{"compound": "tetragonal Na₄OBr₂", "space_group": "I4/mmm, #139", "method": "HSE06@PBE", "calculated band gap [eV]": 3.6}
{"compound": "orthorhombic V₃WIr₄", "space_group": "Imm2, #44", "method": "HISS", "calculated band gap [eV]": 0.0}